DFT results

Compound	System	Functional	Result
gaseous GeH3(SiH3)⁺	doublet, cation of: (silyl)germane	ωB97X-D3(BJ)	Hirshfeld charge q(Ge) 0.47 e; Hirshfeld charge on each terminal H atom bonded to the central Ge 0.02 e; silyl group charge (Hirshfeld) 0.48 e; Hirshfeld N_α − N_β for the Ge atom 0.42; Hirshfeld N_α − N_β for each terminal H on the central Ge 0.03; Hirshfeld spin population (N_α − N_β) of the SiH₃ moiety 0.50
gaseous GeCl3(OPh)⁻	doublet, anion of: trichloro(phenoxy)germane	ωB97X-D3(BJ)	Hirshfeld charge q(Ge) 0.31 e; lowest Hirshfeld partial charge on any Cl atom -0.34 e; maximum Cl partial atomic charge (Hirshfeld) -0.26 e; Hirshfeld charge on the phenoxo ligand -0.40 e; Hirshfeld N_α − N_β for the Ge atom 0.42; lowest Hirshfeld spin population among the chlorine atoms 0.08
gaseous Ge(SiMe3)Cl3⁻	doublet, anion of: trichloro(trimethylsilyl)germane	ωB97X-D3(BJ)	Hirshfeld charge q(Ge) 0.13 e; Hirshfeld charge on the trimethylsilyl ligand -0.13 e; lowest Hirshfeld partial charge on any Cl atom -0.37 e; maximum Cl partial atomic charge (Hirshfeld) -0.26 e; Hirshfeld N_α − N_β for the Ge atom 0.50; Hirshfeld spin population on the trimethylsilyl ligand 0.10
gaseous GeMe2I2⁺	doublet, rearranged, cation of: diiododimethylgermane	ωB97X-D3(BJ)	Hirshfeld charge q(Ge) 0.42 e; Hirshfeld (stockholder) charge of each I atom 0.23 e; Hirshfeld N_α − N_β for the Ge atom 0.01; Hirshfeld atomic spin population of each I 0.50
gaseous GeCl3(SMe)	name: trichloro(methanethiolato)germane	ωB97X-D3(BJ)	Hirshfeld charge q(Ge) 0.39 e; lowest Hirshfeld partial charge on any Cl atom -0.13 e; maximum Cl partial atomic charge (Hirshfeld) -0.12 e; Hirshfeld charge on the methanethiolato ligand -0.01 e
gaseous Ge(SH)2⁺	doublet, cation of: bis(sulfanyl)germanium	ωB97X-D3(BJ)	Hirshfeld charge q(Ge) 0.57 e; net Hirshfeld charge of each SH group 0.21 e; Hirshfeld N_α − N_β for the Ge atom 0.59; Hirshfeld spin population on each sulfanyl ligand 0.21
gaseous GeCl3(Me-amd)⁻	doublet, anion of: trichloro(N,N'-dimethylacetamidinato)germane	ωB97X-D3(BJ)	Hirshfeld charge q(Ge) 0.29 e; lowest Hirshfeld partial charge on any Cl atom -0.38 e; maximum Cl partial atomic charge (Hirshfeld) -0.32 e; Hirshfeld charge on the N,N'-dimethylacetamidinato ligand -0.22 e; Hirshfeld N_α − N_β for the Ge atom 0.45; lowest Hirshfeld spin population among the chlorine atoms 0.10
gaseous GeCl3(dmp)⁻	doublet, anion of: trichloro(3-dimethylaminopropyl)germane	ωB97X-D3(BJ)	Hirshfeld charge q(Ge) 0.24 e; lowest Hirshfeld partial charge on any Cl atom -0.36 e; maximum Cl partial atomic charge (Hirshfeld) -0.31 e; Hirshfeld charge on the 3-dimethylaminopropyl ligand -0.21 e; Hirshfeld N_α − N_β for the Ge atom 0.48; lowest Hirshfeld spin population among the chlorine atoms 0.08
gaseous GeHMeCl	name: chlorohydrido(methyl)germanium	ωB97X-D3(BJ)	Hirshfeld charge q(Ge) 0.29 e; Hirshfeld charge of the monatomic H ligand on the Ge center -0.05 e; Hirshfeld fragment charge of the CH3 ligand -0.05 e; Hirshfeld charge q(Cl) -0.19 e; Hirshfeld N_α − N_β for the Ge atom 0.72; Hirshfeld spin on the terminal H bound directly to the central Ge 0.07
gaseous GeMeEt	name: ethyl(methyl)germanium	ωB97X-D3(BJ)	Hirshfeld charge q(Ge) 0.26 e; Hirshfeld fragment charge of the CH3 ligand -0.13 e; Hirshfeld charge of the ethyl ligand -0.13 e
gaseous GeH3⁻	singlet, anion of: germyl radical	ωB97X-D3(BJ)	Hirshfeld charge q(Ge) -0.48 e; Hirshfeld (stockholder) charge of each H atom -0.17 e
gaseous GeCl3(Me-amd)	name: trichloro(N,N'-dimethylacetamidinato)germane	ωB97X-D3(BJ)	Hirshfeld charge q(Ge) 0.44 e; lowest Hirshfeld partial charge on any Cl atom -0.21 e; maximum Cl partial atomic charge (Hirshfeld) -0.17 e; Hirshfeld charge on the N,N'-dimethylacetamidinato ligand 0.11 e